Computed values

At the optB88-vdW//rev-vdW-DF2 level, CH₃CHCH* → CH₂CHCH* + H* on the Al-terminated NiAl(100) surface (remark: the same calculation in rev-vdW-DF2 missed its lab check) shows an activation barrier relative to the adsorbed reactant of 1.02 eV.
At the r²SCAN+rVV10//rev-vdW-DF2 level, CCHCHCHC* → CHCHCHC* + C* on θ-CuAl₂(101) (Al/Cu termination) (remark: the same calculation in rev-vdW-DF2 missed its lab check; the surface itself rearranges) shows an activation barrier relative to the adsorbed reactant of 1.44 eV.
At the rev-vdW-DF2 level, CH₂N(CH₂)CH₂CH₂N* → CH₂CH₂N(CH₂)CH₂* + N* on the Al-terminated Ni₂Al₃(10-11) surface (remark: this method missed its lab check) shows an activation barrier relative to the adsorbed reactant of 1.35 eV.
At the rev-vdW-DF2 level, COOH* → COH* + O* on Ir(100) (remark: this method missed its lab check) shows an activation barrier relative to the adsorbed reactant of 0.81 eV.
At the optB88-vdW//rev-vdW-DF2 level, the reaction Ru(hfac)2(CO)2* → Ru(hfac)2(CO)* + CO* on Ru(0001) precovered with 23.9 B per nm² (1.59 nm² cell, hfac: hexafluoroacetylacetonate) (remark: the same calculation in rev-vdW-DF2 missed its lab check on clean surfaces' barriers; the barrier may be too high, as the path starts above the reactants' lowest state; the search may have missed a lower arrangement of the layer) shows an activation barrier relative to the adsorbed reactant of 1.41 eV, an Ea,app (from the gas-phase reactant) of 0.04 eV and a transition-state energy relative to that on the clean surface, both referenced to the gas phase of 3.14 eV.
According to RPBE//rev-vdW-DF2, Rh–acac bond scission in Rh(acac)(CO)₂* yielding Rh(CO)₂* + acac* on Rh(211) precovered by 5.6 Al per nm² (1.78 nm² cell, acac: acetylacetonate) (remark: it may split as it lands; the barrier may be too high, as the path starts above the reactants' lowest state; further bonds break past the saddle) has an activation barrier relative to the adsorbed reactant of 1.27 eV.
According to rev-vdW-DF2, the reaction MoCp2Cl2* → Mo(cyclo[CCHCHCHCH])CpCl2* + H* on Mo(110) precovered with 11.4 Si per nm² (1.75 nm² cell) (remark: this method missed its lab check on clean surfaces' barriers; the surface itself rearranges) has an activation barrier relative to the adsorbed reactant of 1.02 eV and an Ea,app (from the gas-phase reactant) of -0.14 eV.
At the optB88-vdW//rev-vdW-DF2 level, the elementary step Ru(C₆H₆)* → C₆H₆* + Ru* on an Al-terminated RuAl(100) slab carrying 9.3 preadsorbed Al per nm² (slab cell with a surface area of 1.07 nm²) (remark: the same calculation in rev-vdW-DF2 missed its lab check on clean surfaces' barriers; only an estimate, as no saddle converged) shows an activation barrier relative to the adsorbed reactant of 0.88 eV and an Ea,rev (from separately adsorbed products) of 0.27 eV.
At the rev-vdW-DF2 level, the reaction Pt(CO)* → Pt* + CO* on Si-terminated PtSi(011) (axes b < a < c) precovered with 5.1 Cl per nm² (slab cell with a surface area of 1.58 nm²) (remark: this method missed its lab check on clean surfaces' barriers; the surface itself rearranges) shows an activation barrier relative to the adsorbed reactant of 1.45 eV, an Ea,rev (from separately adsorbed products) of 0.08 eV and a transition-state energy relative to that on the clean surface, both referenced to the gas phase of 0.59 eV.
At the optB88-vdW//rev-vdW-DF2 level, the reaction MoO2Cl2* → MoO2Cl* + Cl* on Si-terminated Mo3Si(110) precovered with 11.8 O per nm² (1.35 nm² cell) (remark: the same calculation in rev-vdW-DF2 missed its lab check on clean surfaces' barriers; the surface itself rearranges; the layer rearranges into a higher form than its reference, and a lower one may exist; it may split as it lands; the layer has a lower arrangement that the search missed) shows an activation barrier relative to the adsorbed reactant of 0.51 eV.
At the optB88-vdW//rev-vdW-DF2 level, the elementary step CH₂CC* → CHCC* + H* on the Al/Cu-terminated η2-CuAl(001) surface, with cell axes ordered b < c < a (remark: the same calculation in rev-vdW-DF2 missed its lab check) shows an activation barrier relative to the adsorbed reactant of 1.19 eV.
At the RPBE//rev-vdW-DF2 level, SiCl₃N(CH₃)₂* → N(CH₃)₂* + SiCl₃* on Co/Si-terminated CoSi₂(110) (remark: DFT didn't follow the whole path; the reactant is unbound in this method, so this means little) shows an activation barrier relative to the adsorbed reactant of 0.94 eV.
At the optB88-vdW//rev-vdW-DF2 level, the reaction AlH(N(CH3)2)* → Al(N(CH3)2)* + H* on Al-terminated D023-ZrAl3(110) (remark: the same calculation in rev-vdW-DF2 missed its lab check) shows an activation barrier relative to the adsorbed reactant of 0.68 eV.
According to optB88-vdW//rev-vdW-DF2, the decomposition of SiH₃Cl* to SiH₂Cl* + H* over silicon-terminated tetragonal WSi₂(112) with preadsorbed bromine (6.4 atoms/nm²) (slab cell with a surface area of 1.24 nm²) (remark: the same calculation in rev-vdW-DF2 missed its lab check on clean surfaces' barriers; the surface itself rearranges; the layer has a lower arrangement that the search missed; the layer rearranges into a higher form than its reference, and a lower one may exist) has an activation barrier relative to the adsorbed reactant of 1.34 eV.
According to r²SCAN+rVV10//rev-vdW-DF2, the reaction SiH3CH3* → CH3* + SiH3* on Si-terminated C54-TiSi2(111) precovered with 5.9 I per nm² (1.36 nm² cell) (remark: the same calculation in rev-vdW-DF2 missed its lab check on clean surfaces' barriers; the layer has a lower arrangement that the search missed; DFT didn't follow the whole path) has an activation barrier relative to the adsorbed reactant of 1.65 eV and an Ea,app (from the gas-phase reactant) of 1.37 eV.